formula & space group & system & theory & remark & result \\
\hline
monoclinic MnCu$_{5}$(001) surface & No. 10 & thickness t = 12.7 Å & PBEsol & - & work function 4.75 eV \\
orthorhombic PdS$_{2}$ & - & sheet, number of layers: 1 & MACE-MPA-0 (machine-learned potential) & doubtful: it includes the strain energy of another functional's geometry & formation energy -0.24 eV per atom \\
orthorhombic HfTi$_{2}$GeO$_{8}$ & No. 47 & neutral Ti vacancy defect (site 2 of 2), 36-atom simulation cell & PBEsol & doubtful: the moment doesn't fit the electron count, so bands are partly filled on this k-mesh & net spin moment of the cell 3.772 μB; largest spin moment on one atom 0.288 μB \\
orthorhombic Cd$_{2}$ZnS$_{2}$Se(010) surface & No. 44 & thickness t = 6.2 Å & PBE & - & mean distance to the nearest neighbour 2.463 Å; distance between the film's outermost nuclei 4.454 Å; shortest distance between two atoms 2.335 Å \\
PdNiGe2 & Pmn21 & (100) surface, 5.3 Å film & PBE & doubtful: it includes the strain energy of another functional's geometry & surface energy 1.18 J/m² \\
monoclinic CdMnTe$_{2}$ & No. 8 & P-for-Te substitution (next to 1 Cd and 3 Mn), site fraction 1/16 & PBEsol & - & lattice constant a 7.671 Å; lattice constant b 4.423 Å; lattice constant c 7.670 Å; mean distance from the doped site to its 4 nearest neighbours 2.387 Å; change in volume per atom -3.034 % \\
orthorhombic W$_{3}$GeSi$_{5}$(010) surface & No. 44 & thickness t = 19.5 Å & PBE & - & work function 4.89 eV \\
δ-AuSn(10$\bar{1}$0) surface & No. 194 & thickness t = 7.5 Å & PBEsol & - & mean distance to the nearest neighbour 2.777 Å; distance between the film's outermost nuclei 5.789 Å; shortest distance between two atoms 2.768 Å \\
tetragonal ordered Mg$_{0.2}$Cd$_{0.8}$Ag & No. 123 & Pd-for-Ag substitution (site 2 of 3), doped with 10% palladium & PBE & - & density of states within about 0.4 eV of the Fermi level 0.267 states/eV per atom \\
ordered Zr$_{0.5}$Ti$_{0.5}$O$_{2}$ & - & (001) film, ~8 Å slab cut parallel to the {001} planes of the tetragonal parent structure & PBEsol & - & electron affinity 3.81 eV \\
tetragonal TiZrCN & No. 123 & - & PBEsol & - & bulk modulus 257 GPa \\
corundum-type In$_{2}$S$_{3}$(0001) surface & - & thickness t = 8.9 Å & LDA & doubtful: it includes the strain energy of another functional's geometry & surface energy 0.18 J/m² \\
Al2AsP & P-4m2 & neutral As-on-P antisite, 32-atom cell & PBE & - & mean outward shift of the defect site's first shell of neighbours 0.067 Å; largest shift of a host atom 0.067 Å \\
orthorhombic FeNi$_{3}$B$_{4}$(010) surface & No. 38 & thickness t = 5.7 Å & r²SCAN & - & density of states within about 0.2 eV of the Fermi level 0.412 states/eV per atom; spin polarisation near the Fermi level -5.91 %; largest spin moment on one atom 1.990 μB \\
W2MoSi6 & C222 & (001) surface, 19.8 Å film & r²SCAN & - & mean distance to the nearest neighbour 2.516 Å; distance between the film's outermost nuclei 17.68 Å; shortest distance between two atoms 2.432 Å \\
orthorhombic WHfO$_{4}$ & No. 31 & - & PBE & - & formation energy -2.50 eV per atom \\
beta-AgMgSb & - & Se-for-Sb substitution, site fraction 1/8 & revPBE & - & density of states within about 0.4 eV of the Fermi level 0.258 states/eV per atom \\
IrO2 & - & sheet & r²SCAN & - & work function 6.66 eV \\
trigonal SrMg$_{2}$FeH$_{8}$(10$\bar{1}$0) surface & No. 164 & thickness t = 3.9 Å & HSE06 & doubtful & computed smallest direct gap 3.902 eV \\
orthorhombic ordered NbAs$_{0.5}$P$_{0.5}$ & No. 44 & Te-for-P substitution, site fraction 1/9 & PBE & - & substitution energy 2.10 eV \\
trigonal In$_{2}$GaTe$_{2}$Se & No. 156 & - & SevenNet-l3i5 (machine-learned potential) & - & shear modulus (Hill average) 18.64 GPa; Young's modulus (Hill average) 48.80 GPa; elastic constant C11 67.64 GPa; elastic constant C12 30.45 GPa; elastic constant C13 32.46 GPa; elastic constant C33 58.45 GPa \\
trigonal PdTeSe & No. 156 & I-for-Se substitution, site fraction 1/9 & optB88-vdW & - & substitution energy 0.09 eV \\
orthorhombic GaAl$_{5}$As$_{6}$ & No. 25 & P-for-As substitution (site 1 of 4), site fraction 1/12 & PBE & - & substitution energy -0.21 eV \\
monoclinic WMo$_{2}$S$_{6}$ & No. 8 & sheet, number of layers: 1 & PET-OMat-S (machine-learned potential) & doubtful: it includes the strain energy of another functional's geometry & formation energy -0.88 eV per atom \\
FeIn2S4 & I41/amd & Cr substituting for Fe, 1 in 4 & PBE & - & density of states within about 0.4 eV of the Fermi level 0.443 states/eV per atom; spin polarisation near the Fermi level -36.57 %; net spin moment of the cell 15.95 μB; largest spin moment on one atom 3.420 μB \\
orthorhombic Li$_{2}$SiO$_{3}$ & No. 36 & neutral Li on the Si site, relative to the pure elements, supercell of 48 atoms & SevenNet-0 (machine-learned potential) & - & formation energy 7.65 eV \\
monoclinic Hf$_{5}$Al$_{2}$C$_{3}$ & No. 12 & - & r²SCAN & - & density of states within about 0.4 eV of the Fermi level 0.265 states/eV per atom \\
SnSi2CGe2 & Imm2 & - & LDA & - & volume 18.6 Å³ per atom \\
PtPdSn8 & C222 & (100) surface, 9.8 Å film & PBE & - & surface energy 0.67 J/m² \\
WTi3O8 & Cmmm & - & WC & doubtful & density of states within about 0.4 eV of the Fermi level 0.487 states/eV per atom \\
monoclinic WTiO$_{4}$ & No. 13 & - & MACE-MPA-0 (machine-learned potential) & doubtful: it relaxed to a cell whose proportions differ from the given one's by over 8% & lowest optical phonon at the zone centre (negative if imaginary) 75.95 cm⁻¹ \\
GeC & R-3m & (11-20) surface, 13.0 Å film & PBE & - & work function 4.42 eV \\